First-principles data

regular oxygen atom near the interface of SiO2 on silicon(110), 1.0 Å into the amorphous SiO2 from interface 2, total charge +1, reaction: H in a bond of the channel → H on the interface's O; HSE06 + transition-state theory with a kT/h prefactor (remark: one path at one site in one model; may include a change elsewhere in the stack; not checked against measurements); base-10 logarithm of the zero-point-corrected forward rate in s⁻¹ at 125 °C -5.8; base-10 logarithm of the zero-point-corrected forward rate in s⁻¹ at 400 °C 2.1; log10 kr (s⁻¹, ZPE-corrected, T = 125 °C) -6.6; log10 kr (s⁻¹, ZPE-corrected, T = 400 °C) 1.6
Ga dangling bond back-bonded to three N atoms near the interface of SiO2 on the polar faces of Al0.25Ga0.75N, 0.6 Å into the Al0.25Ga0.75N from interface 1, the metal face, (0001), of Al0.25Ga0.75N against SiO2, total charge 0, reaction: among the atoms of Ga-H + H′2, a step that breaks Ga-H and H-H and forms Ga-O and H-H; HISS + transition-state theory with a kT/h prefactor (remark: one path at one site in one model; a more direct path may be much lower; the H2 is bound to the site; not checked against measurements); base-10 logarithm of the zero-point-corrected forward rate in s⁻¹ at 125 °C 3.4; base-10 logarithm of the zero-point-corrected forward rate in s⁻¹ at 400 °C 7.5
Ge dangling bond backed by two Si and one Ge near the interface of SiO2 on relaxed Si0.5Ge0.5(001), 0.5 Å into the Si0.5Ge0.5 from interface 2, total charge 0, reaction: Ge• + HCl → Ge-Cl + H; r2SCAN + transition-state theory with a kT/h prefactor (remark: one path at one site in one model; a route with other bond changes is lower; the released atom ends up bonded, not free; not checked against measurements); base-10 logarithm of the zero-point-corrected forward rate in s⁻¹ at 125 °C 8.2; base-10 logarithm of the zero-point-corrected forward rate in s⁻¹ at 400 °C 10.4; log10 kr (s⁻¹, ZPE-corrected, T = 125 °C) -0.4; log10 kr (s⁻¹, ZPE-corrected, T = 400 °C) 5.3
germanium dangling bond with two Ge neighbors and one O neighbor, near the interface between Ge(001) and GeO2, 0.9 Å into the Ge from interface 1, total charge 0, reaction: Ge• + NH3 → Ge-NH2 + H; r2SCAN+rVV10 + transition-state theory with a kT/h prefactor (remark: one path at one site in one model; the bonds that change differ from those named; the released atom ends up bonded, not free; not checked against measurements); base-10 logarithm of the zero-point-corrected forward rate in s⁻¹ at 125 °C -4.6; base-10 logarithm of the zero-point-corrected forward rate in s⁻¹ at 400 °C 2.8
regular Hf–O bond near the HfO2/GaAs(110) interface, 1.8 Å into the amorphous HfO2 from interface 1, the upper (110) face of GaAs against HfO2, total charge 0, reaction: Hf-O + H2 → Hf-H + H-O; HISS + transition-state theory with a kT/h prefactor (remark: one path at one site in one model; the reactants have a lower arrangement; not checked against measurements); base-10 logarithm of the zero-point-corrected forward rate in s⁻¹ at 125 °C -0.2; base-10 logarithm of the zero-point-corrected forward rate in s⁻¹ at 400 °C 5.4
Ge dangling bond with two Ge and one Si back-bond near the SiO2/Si0.25Ge0.75(001) interface, the Si0.25Ge0.75 relaxed, 0.5 Å into the Si0.25Ge0.75 from interface 2, total charge 0, reaction: Ge• + H2O → Ge-OH + H; r2SCAN+rVV10 + transition-state theory with a kT/h prefactor (remark: one path at one site in one model; the released atom ends up bonded, not free; an end point may not be fully relaxed; more than one step, with one saddle converged; not checked against measurements); base-10 logarithm of the zero-point-corrected forward rate in s⁻¹ at 125 °C -7.3; base-10 logarithm of the zero-point-corrected forward rate in s⁻¹ at 400 °C 1.2
oxygen vacancy (V_O) close to the interface between amorphous Al2O3 and amorphous SiO2, 0.5 Å into the amorphous SiO2 from interface 1, total charge 0, reaction: the O vacancy + H2 → 2 H on its cations; HSE06 + transition-state theory with a kT/h prefactor (remark: one path at one site in one model; not checked against measurements); base-10 logarithm of the zero-point-corrected forward rate in s⁻¹ at 125 °C -18.7; base-10 logarithm of the zero-point-corrected forward rate in s⁻¹ at 400 °C -5.5; log10 kr (s⁻¹, ZPE-corrected, T = 125 °C) -20.8; log10 kr (s⁻¹, ZPE-corrected, T = 400 °C) -6.8
intact Al–O bond near the amorphous Al2O3/amorphous Si3N4 interface, 1.1 Å into the amorphous Al2O3 from interface 1, total charge 0, reaction: Al-O + H2 → Al-H + H-O; r2SCAN + transition-state theory with a kT/h prefactor (remark: one path at one site in one model; not checked against measurements); base-10 logarithm of the zero-point-corrected forward rate in s⁻¹ at 125 °C -7.3; base-10 logarithm of the zero-point-corrected forward rate in s⁻¹ at 400 °C 1.2; log10 kr (s⁻¹, ZPE-corrected, T = 125 °C) 7.5; log10 kr (s⁻¹, ZPE-corrected, T = 400 °C) 9.9
a Si dangling bond (backed by two N and one O) near the interface of SiO2 on Si3N4, 0.7 Å into the amorphous Si3N4 from interface 2, total charge +1, reaction: Si-H → bare Si + H on a nearby anion; HSE06 + transition-state theory with a kT/h prefactor (remark: one path at one site in one model; the reactants have a lower arrangement; not checked against measurements); base-10 logarithm of the zero-point-corrected forward rate in s⁻¹ at 125 °C -6.9; base-10 logarithm of the zero-point-corrected forward rate in s⁻¹ at 400 °C 1.4
O vacancy near the interface of HfO2/SiO2 on the (110) surface of Si, 1.5 Å into the amorphous HfO2 from interface 2, the first interface of SiO2 with HfO2, total charge +1, reaction: H in the O vacancy → the vacancy + H on a nearby anion; r2SCAN + transition-state theory with a kT/h prefactor (remark: one path at one site in one model; not checked against measurements); base-10 logarithm of the zero-point-corrected forward rate in s⁻¹ at 125 °C -17.4; base-10 logarithm of the zero-point-corrected forward rate in s⁻¹ at 400 °C -4.8
silicon dangling bond back-bonded to three carbon atoms near the interface of SiO2 on the polar basal faces of 4H-SiC (model #3), 0.6 Å into the 4H-SiC from interface 1, the Si face, (0001), of 4H-SiC against SiO2, total charge -1, reaction: Si-H + H in a bond of the channel → bare Si + H2; HISS + transition-state theory with a kT/h prefactor (remark: one path at one site in one model; the bonds that change differ from those named; the same calculation in HSE06 missed its lab check); base-10 logarithm of the zero-point-corrected forward rate in s⁻¹ at 125 °C -8.5; base-10 logarithm of the zero-point-corrected forward rate in s⁻¹ at 400 °C 0.5; log10 kr (s⁻¹, ZPE-corrected, T = 125 °C) -0.4; log10 kr (s⁻¹, ZPE-corrected, T = 400 °C) 5.2
an O vacancy near the interface of Si4O5N2 on Si(001), 1.3 Å into the Si from interface 2, total charge 0, reaction: Si-Si + H2 → Si-H + H-Si; RPBE + transition-state theory with a kT/h prefactor (remark: one path at one site in one model; not checked against measurements); base-10 logarithm of the zero-point-corrected forward rate in s⁻¹ at 125 °C 1.2; base-10 logarithm of the zero-point-corrected forward rate in s⁻¹ at 400 °C 6.2; log10 kr (s⁻¹, ZPE-corrected, T = 125 °C) -2.1; log10 kr (s⁻¹, ZPE-corrected, T = 400 °C) 4.3
oxygen vacancy (V_O) close to the interface between amorphous La2O3 and amorphous HfO2, 5.7 Å into the amorphous La2O3 from interface 1, total charge +1, reaction: H in the O vacancy → the vacancy + H on a nearby anion; r2SCAN + transition-state theory with a kT/h prefactor (remark: one path at one site in one model; may include a change elsewhere in the stack; a lower spin state wasn't relaxed; not checked against measurements); base-10 logarithm of the zero-point-corrected forward rate in s⁻¹ at 125 °C -14.7; base-10 logarithm of the zero-point-corrected forward rate in s⁻¹ at 400 °C -3.2
dangling bond of Si3≡Si• type near the Si(001)/HfO2 interface, 0.6 Å into the Si from interface 1, the upper (001) face of Si against HfO2, total charge 0, reaction: Si-F + H2O → Si-OH + HF; RPBE + transition-state theory with a kT/h prefactor (remark: one path at one site in one model; the bonds that change differ from those named; an end point may not be fully relaxed; not checked against measurements); base-10 logarithm of the zero-point-corrected forward rate in s⁻¹ at 125 °C 4.2; base-10 logarithm of the zero-point-corrected forward rate in s⁻¹ at 400 °C 8.0
non-defective In-O bond near the Al2O3-on-In0.5Ga0.5As(001) interface (cation-terminated), 0.5 Å into the amorphous Al2O3 from interface 1, the upper cation-terminated (001) face of In0.5Ga0.5As against Al2O3, total charge 0, reaction: In-O + H2O → In-OH + H-O; HSE06 + transition-state theory with a kT/h prefactor (remark: one path at one site in one model; not checked against measurements); base-10 logarithm of the zero-point-corrected forward rate in s⁻¹ at 125 °C 7.0; base-10 logarithm of the zero-point-corrected forward rate in s⁻¹ at 400 °C 9.7